First-principles data

compound	space group	system	theory	remark	result
monoclinic Pt2TaSe5Te	Cm, monoclinic	-	r²SCAN+D3(BJ)	-	density of states within about 0.4 eV of the Fermi level 0.279 states/eV per atom
(010) orthorhombic MgCN2 surface	Pnma, orthorhombic	6.5 Å slab	LDA	-	electron affinity 2.2 eV
Zr6C2N	-	(101) film, about 10 Å thick ({301} on the underlying tetragonal axes), with B for the outermost C	HSE06	-	calculated band gap 0.0 eV
triclinic Ga2La8Si	P-1, triclinic	-	r²SCAN	-	lattice constant a 5.186 Å; lattice constant b 7.136 Å; lattice constant c 9.914 Å
orthorhombic HfAg2Rb2S4	C222, orthorhombic	-	r²SCAN+rVV10	-	calculated widest gap near the Fermi level 2.332 eV; calculated gap between filled and empty levels 2.332 eV
orthorhombic Li2IrMg	Fmmm, orthorhombic	-	r²SCAN+rVV10	-	density of states within about 0.4 eV of the Fermi level 0.414 states/eV per atom
rhombohedral TlGdSe2	R-3m, rhombohedral	-	GGA-PBEsol	-	volume 28 Å³ per atom
monoclinic Sr6SeTe5	C2/m, monoclinic	Bi_Te defect (site 1 of 3), site fraction 1/15	mTASK	-	calculated widest gap near the Fermi level 1.555 eV; calculated gap between filled and empty levels 1.163 eV
tetragonal MoV8	I4/mmm, tetragonal	-	HISS	-	calculated band gap 0.0 eV
tetragonal AlCuRh2	P4/mmm, tetragonal	Ga_Al defect, site fraction 1/8	AM05	-	density of states within about 0.4 eV of the Fermi level 0.846 states/eV per atom
(11-20) rhombohedral Al3InAs2Sb2 surface	R3m, rhombohedral	6.4 Å slab	GGA-PBEsol	-	electron affinity 4.9 eV
Zr3TiNi4Ge4	P-43m	-	MACE-MPA-0+D3(BJ) (machine-learned potential)	-	bulk modulus 156 GPa
K2RuCl4Br2	I4/mmm	(101) surface, 11.4 Å film	PET-OMat-S (machine-learned potential)	-	surface energy 0.0 J/m²
antifluorite SnCa2	-	-	BEEF-vdW	doubtful: it includes the strain energy of another functional's geometry	energy of formation -0.6 eV per atom
monoclinic SnCuPd4	C2/m, monoclinic	-	LDA	-	density of states within about 0.2 eV of the Fermi level 0.422 states/eV per atom
(010) orthorhombic SnAg2SSe2 surface	Cmc21, orthorhombic	10.9 Å slab	r²SCAN+rVV10	-	calculated band gap 0.9 eV
tetragonal Ni2MnSc3	P4/mmm, tetragonal	-	GGA-PBEsol	without LO-TO splitting	top optical phonon 280 cm⁻¹
(110) tetragonal AuPt2Hf surface	P4/mmm, tetragonal	12.2 Å slab	HSE12	-	calculated band gap 0.0 eV
wolframite-type TaScO4	-	Ag_Sc defect, site fraction 1/4	GGA-PBEsol	-	net spin moment of the cell 1.996 μB; largest spin moment on one atom 0.750 μB
(010) orthorhombic In5P2Sb3 surface	Immm, orthorhombic	5.8 Å slab	HSE06	-	work function 4.9 eV
L12 TaRh3	Pm-3m	Al substituting for Rh, 3.7% Al	WC	-	density of states within about 0.4 eV of the Fermi level 0.561 states/eV per atom
(110) cubic Mn2TaGe surface	Fm-3m, cubic	4.2 Å slab	r²SCAN+rVV10	-	calculated band gap 0.0 eV
tetragonal Ag6GeSO8	I41/amd, tetragonal	Mo_Ag defect (5-fold site), site fraction 1/12	r²SCAN	-	calculated gap between filled and empty levels 0.000 eV
FeNi5	Pmmm	(110) surface, 6.0 Å film	EAM (force field)	-	surface energy 1.6 J/m²